Computed values

r²SCAN predicts that CaSrBa₂S₄ (P2/m) (+0.75% [100] uniaxial strain) has a lowest zone-center optical phonon frequency (negative if imaginary) of 69.61 cm⁻¹.
PET-OMAD-S (machine-learned potential) predicts that Ag₂La (I4/mmm) has a lowest zone-center optical phonon frequency (negative if imaginary) of 100.7 cm⁻¹.
r²SCAN predicts that Al₆Ir₂CoTi₃ (Cmmm) (pressurized to 20 GPa) has a lowest zone-center optical phonon frequency (negative if imaginary) of 127.5 cm⁻¹.
PBEsol predicts that Ta2V3N5 (P-6m2) has a lowest zone-center optical phonon frequency (negative if imaginary) of 96.22 cm⁻¹.
PBEsol gives AlMo (Pmma) a lowest zone-center optical phonon frequency (negative if imaginary) of 46.98 cm⁻¹.
SevenNet-l3i5 (machine-learned potential) predicts that GaZnBa (P-6m2) has a lowest zone-center optical phonon frequency (negative if imaginary) of 69.17 cm⁻¹.
PBEsol gives Ag₄PdSc (F-43m) a lowest zone-center optical phonon frequency (negative if imaginary) of -30.09 cm⁻¹.
rVV10 predicts that Sr₂TeI₂ (P-3m1) (biaxially strained by -1% in the (0001) plane) has a lowest zone-center optical phonon frequency (negative if imaginary) of 45.27 cm⁻¹.
r²SCAN gives InK₃I₄ (I4/mmm) a lowest zone-center optical phonon frequency (negative if imaginary) of 13.11 cm⁻¹, an average high-frequency dielectric constant of 3.573 and a static refractive index n(0) averaged over directions of 1.890.
r²SCAN predicts that Al₃In₃P₂Sb₄ (P3m1) (pressurized to 1.5 GPa) has a lowest zone-center optical phonon frequency (negative if imaginary) of 28.39 cm⁻¹.
r²SCAN gives ZrTi2Pt3Si3 (P3m1) a lowest zone-center optical phonon frequency (negative if imaginary) of 75.58 cm⁻¹, an average high-frequency dielectric constant of 15.97 and a static refractive index n(0) averaged over directions of 3.996.
rVV10 predicts that SnO (Pmn21) (+0.75% shear strain between [100] and [010]) has a lowest zone-center optical phonon frequency (negative if imaginary) of 93.68 cm⁻¹.
HSE06+D3 gives titanium tetrachloride (I-42m) a lowest zone-center optical phonon frequency (negative if imaginary) of 49.14 cm⁻¹.
PBEsol gives MgAgCa₂ (Amm2) a lowest zone-center optical phonon frequency (negative if imaginary) of 85.25 cm⁻¹.
PBEsol predicts that AlCa₂F₈ (C2/m) (under +4.5% shear between [100] and [010]) has a lowest zone-center optical phonon frequency (negative if imaginary) of 99.32 cm⁻¹.
r²SCAN gives Nb₂Si₃C₅ (R3m) a lowest zone-center optical phonon frequency (negative if imaginary) of 21.40 cm⁻¹.
r2SCAN+rVV10 predicts that GeSb2Se4 (R-3m) (at 1 GPa) has a lowest zone-center optical phonon frequency (negative if imaginary) of 30.16 cm⁻¹.
r²SCAN gives SnGeSi2O8 (Cmmm) a lowest zone-center optical phonon frequency (negative if imaginary) of 165.8 cm⁻¹, a mean κ_lat (T = 300 K) of 28.40 W/m-K and a directionally averaged lattice thermal conductivity at 300 K without isotope scattering of 29.48 W/m-K.
r²SCAN predicts that orthorhombic zinc germanium nitride (-1% [100] uniaxial strain) has a lowest zone-center optical phonon frequency (negative if imaginary) of 131.2 cm⁻¹, an average high-frequency dielectric constant of 5.501 and a static refractive index n(0) averaged over directions of 2.345. In experiments on ZnGeN2 (Pna21), the refractive index is 2.46 (film, at 632.8 nm, along c, ellipsometry).
r²SCAN predicts that Bi₂Sr₄O (I4mm) has a lowest zone-center optical phonon frequency (negative if imaginary) of 54.36 cm⁻¹, a mean κ_lat (T = 300 K) of 1.538 W/m-K, a lattice thermal conductivity perpendicular to the c axis at 300 K of 1.884 W/m-K, a κL along the c axis at 300 K of 0.848 W/m-K and a directionally averaged lattice thermal conductivity at 300 K without isotope scattering of 1.541 W/m-K.
PBEsol gives Hg₃MgS₄ (P3m1) a lowest zone-center optical phonon frequency (negative if imaginary) of 22.72 cm⁻¹.
r2SCAN+D3(BJ) gives LaH₂I (R-3m) a lowest zone-center optical phonon frequency (negative if imaginary) of 36.08 cm⁻¹.
MACE-MPA-0 (machine-learned potential) predicts that Cd₄BeS₅ (I-4) has a lowest zone-center optical phonon frequency (negative if imaginary) of 60.71 cm⁻¹.
optB88-vdW predicts that CuIrSr₂N₂ (Pmmm) has a lowest zone-center optical phonon frequency (negative if imaginary) of 71.03 cm⁻¹.